r2SCAN with semicore states run on amorphous ternary oxide containing gallium and zinc in a mole ratio of 2 to 1, O atom (bonded to 2 Ga and 1 Zn at 1.82 to 1.92 Å), quenched structure 4, no defects (remark: such values missed their lab check; a learned potential made the glass) finished: C_Q (e²qQ/h) of ¹⁷O = 4.47 MHz
r2SCAN meta-GGA run on amorphous ternary oxide containing indium and zinc in a mole ratio of 5 to 1, O atom (bonded to 3 In; to 4 In without the defect; 3.31 Å from the defect) at interstitial H (charge -1; as a hydroxyl; nearest metals Zn at 2.4 Å, In at 2.6 Å, In at 2.9 Å, In at 3.0 Å and In at 3.0 Å) (remark: such values missed their lab check; a learned potential made the glass; the structure isn't a minimum in HSE06; it may ionize in a larger cell; metals trap two of the electrons, and in HSE06 such forms are almost never as stable as charge +1; includes a lasting rearrangement of the glass) finished: C_Q (e²qQ/h) of ¹⁷O = 3.84 MHz, asymmetry parameter η of the electric field gradient tensor = 0.33
LAK on r2SCAN geometries run on amorphous mixed oxide of indium, gallium and zinc in the atomic proportions 2:1:3, O atom (bonded to 1 In, 1 Ga and 2 Zn; 2.90 Å from the defect) at interstitial H (charge -1; as H on metal; nearest metals Zn at 1.7 Å, In at 1.9 Å, Zn at 2.9 Å, Zn at 3.4 Å and Ga at 3.5 Å) (remark: such values missed their lab check; a learned potential made the glass; usually not the lowest form at this charge; includes a lasting rearrangement of the glass) finished: C_Q (e²qQ/h) of ¹⁷O = -1.89 MHz
LAK on r2SCAN geometries run on amorphous ternary oxide containing indium and zinc in a mole ratio of 2 to 1, O atom (bonded to 3 In and 1 Zn; 2.61 Å from the defect) at interstitial H (charge -1; as H on metal; nearest metals In at 1.9 Å, In at 1.9 Å, In at 2.5 Å, In at 3.1 Å and In at 3.4 Å) (remark: such values missed their lab check; a learned potential made the glass; the structure isn't a minimum in HSE06; usually not the lowest form at this charge; includes a lasting rearrangement of the glass) finished: C_Q (e²qQ/h) of ¹⁷O = 3.03 MHz
r2SCAN with semicore states run on amorphous ternary oxide containing indium and gallium in a mole ratio of 1 to 5, O atom (bonded to 3 Ga at 1.85 to 1.93 Å) (the higher in coupling of 2 such), quenched structure 3, no defects (remark: such values missed their lab check; a learned potential made the glass) finished: C_Q (e²qQ/h) of ¹⁷O = 6.74 MHz
LAK on r2SCAN geometries run on amorphous In-Ga oxide (In:Ga = 1:1), O atom (bonded to 1 In and 2 Ga at 1.84 to 2.18 Å) (the lower in coupling of 2 such), defect-free, quenched sample 7 (remark: such values missed their lab check; a learned potential made the glass) finished: C_Q (e²qQ/h) of ¹⁷O = 4.39 MHz
LAK on r2SCAN geometries run on amorphous In-Ga-Zn oxide (In:Ga:Zn = 5:1:6), O atom (bonded to 3 In; 3.34 Å from the defect) at two interstitial H from a split H2 (charge 0; as one H on metal and a hydroxyl; the metals nearest to either H are Zn at 1.7 Å, Zn at 1.8 Å, In at 2.7 Å, Zn at 2.7 Å and Zn at 2.7 Å) (remark: such values missed their lab check; a learned potential made the glass) finished: C_Q (e²qQ/h) of ¹⁷O = 5.05 MHz
r2SCAN meta-GGA run on amorphous Ga2O3 (a-Ga2O3), O atom (bonded to 3 Ga; 2.50 Å from the defect) at an O vacancy (charge 0; the missing O was bonded to 3 Ga; nearest metals Ga at 1.4 Å, Ga at 1.5 Å, Ga at 2.3 Å, Ga at 3.3 Å and Ga at 3.3 Å) (remark: such values missed their lab check; a learned potential made the glass) finished: C_Q (e²qQ/h) of ¹⁷O = -4.56 MHz, asymmetry parameter η of the electric field gradient tensor = 0.86
LAK on r2SCAN geometries run on amorphous In-Ga-Zn oxide (In:Ga:Zn = 1:2:1), O atom (bonded to 2 Ga and 1 Zn; 3.52 Å from the defect) at an O vacancy (charge +2; the missing O was bonded to 1 In and 3 Ga; nearest metals In at 2.0 Å, Ga at 2.3 Å, Ga at 2.3 Å, Ga at 2.6 Å and Ga at 3.4 Å) (remark: such values missed their lab check; a learned potential made the glass; includes a lasting rearrangement of the glass) finished: C_Q (e²qQ/h) of ¹⁷O = 4.97 MHz
LAK on r2SCAN geometries run on amorphous mixed oxide of indium, gallium and zinc in the atomic proportions 2:1:2, O atom (bonded to 3 In and 1 Zn; 2.77 Å from the defect) at an O vacancy (charge +2; the missing O was bonded to 2 In and 1 Zn; nearest metals In at 2.2 Å, In at 2.3 Å, Zn at 2.5 Å, Zn at 2.9 Å and Ga at 3.5 Å) (remark: such values missed their lab check; a learned potential made the glass) finished: C_Q (e²qQ/h) of ¹⁷O = -2.56 MHz
HSE06 on r2SCAN geometries run on amorphous ternary oxide containing indium and gallium in a mole ratio of 1 to 2, O atom (bonded to 1 In and 3 Ga; 3.92 Å from the defect) at an O vacancy (charge +2; the missing O was bonded to 1 In and 2 Ga; nearest metals Ga at 1.7 Å, Ga at 2.0 Å, In at 2.5 Å, Ga at 3.0 Å and Ga at 3.0 Å) (remark: such values missed their lab check; a learned potential made the glass) finished: C_Q (e²qQ/h) of ¹⁷O = -1.80 MHz
HSE06 on r2SCAN geometries run on amorphous ternary oxide containing indium and gallium in a mole ratio of 2 to 1, O atom (bonded to 3 In and 1 Ga; 3.13 Å from the defect) at interstitial H (charge +1; as a hydroxyl; nearest metals In at 2.5 Å, In at 2.5 Å, In at 2.6 Å, In at 2.9 Å and Ga at 3.0 Å) (remark: such values missed their lab check; a learned potential made the glass) finished: C_Q (e²qQ/h) of ¹⁷O = 2.21 MHz